DFT results

With r2SCAN+rVV10, we obtain for a trivalent silicon defect bonded to three oxygen atoms near the SiO2/Si(001) interface in model 4 (3.3 Å into the amorphous SiO2 from interface 1, total charge 0, reaction: Si• + HF → Si-F + H) (remark: one path at one site in one model; the released atom ends up bonded, not free; the reactants have a lower arrangement; not checked against measurements) a ΔE‡ (forward) of 0.56 eV.

With HSE, we obtain for an O vacancy close to the interface of polar 4H-SiC surfaces with nitrided SiO2 (0.6 Å into the amorphous SiO2 from interface 2, the C face, (000-1), of 4H-SiC against nitrided SiO2, total charge 0, reaction: Si-C + H2 → Si-H + H-C) (remark: one path at one site in one model; the reactants have a lower arrangement; not checked against measurements) a ΔE‡ (forward) of 1.92 eV and a reaction energy, ΔE of -0.61 eV.

With r²SCAN, we obtain for near-interface Si dangling bond (back bonds: 2 Si, 1 O) in Al2O3 on Si(001) (0.6 Å into the Si from interface 2, the lower (001) face of Si against Al2O3, total charge 0, reaction: Si-H → H in one of that atom's back bonds) (remark: one path at one site in one model; the same calculation in HSE06 missed its lab check) a ΔE‡ (forward) of 2.01 eV, a reverse activation energy of 0.04 eV and a reaction energy, ΔE of 1.96 eV.

Calculations on an O vacancy near the interface of SiO2 on the polar faces of Al0.25Ga0.75N (1.1 Å into the amorphous SiO2 from interface 2, the N face, (000-1), of Al0.25Ga0.75N against SiO2, total charge 0, reaction: Si-Si + a free H atom → Si• + H-Si, or a bridge of H) with HISS (remark: one path at one site in one model; not checked against measurements) yield a ΔE‡ (forward) of 0.91 eV, a reverse activation energy of 2.01 eV and a reaction energy, ΔE of -1.10 eV.

With RPBE, we obtain for O vacancy close to the Si(001)/Si4O5N2 interface (1.9 Å into the amorphous Si4O5N2 from interface 1, total charge 0, reaction: Si-Si + HF → Si-F + H-Si) (remark: one path at one site in one model; not checked against measurements) a ΔE‡ (forward) of 0.56 eV, a reverse activation energy of 2.05 eV and a reaction energy, ΔE of -1.50 eV.

With LC-ωPBE, we obtain for a threefold-coordinated Ge with two Si and one Ge neighbours and an unpaired dangling bond, near SiO2 on relaxed Si0.75Ge0.25(001) (0.9 Å into the Si0.75Ge0.25 from interface 1, total charge 0, reaction: Ge• + H2O → Ge-OH + H) (remark: one path at one site in one model; the released atom ends up bonded, not free; an end point may not be fully relaxed; not checked against measurements) a ΔE‡ (forward) of 0.96 eV, a reverse activation energy of 0.87 eV and a reaction energy, ΔE of 0.09 eV.

With r2SCAN+rVV10, we obtain for a Ga DB backed by three N atoms near the interface of SiO2 with the polar faces of GaN (0.7 Å into the GaN from interface 1, the Ga face, (0001), of GaN against SiO2, total charge 0, reaction: among the atoms of Ga-H + H2O, a step that breaks Ga-H and O-H and forms Ga-O, Ga-H and H-H) (remark: one path at one site in one model; a more direct path may be much lower; not checked against measurements) a ΔE‡ (forward) of 0.97 eV and a reverse activation energy of 0.05 eV.

Calculations on a Ge3≡Ge• dangling bond near the GeO2/Ge(001) interface (1.5 Å into the Ge from interface 2, total charge 0, reaction: Ge-H + H2O → Ge-OH + H2) with r2SCAN+rVV10 (remark: one path at one site in one model; not checked against measurements) yield a ΔE‡ (forward) of 1.85 eV.